Simulation summary

| Compound | Space group | System | Theory | Remark | ¹⁷⁷Hf Fermi contact hyperfine interaction [MHz] | ¹⁷⁷Hf anisotropic hyperfine parameter b (A∥ = a + 2b) [MHz] |
|---|---|---|---|---|---|---|
| monoclinic HfO2 | P21/c | Ca on Hf's site next to W on Hf's site, charge -2, spin 1, about C1 symmetry, nucleus: Hf with 7 O at 2.06 to 2.25 Å, 3.41 Å from the atom with the most spin | r2SCAN on HSE06 geometries | hardly checked against measurements for such a metal; the isotropic part lacks core polarization | 7.24 | -0.22 |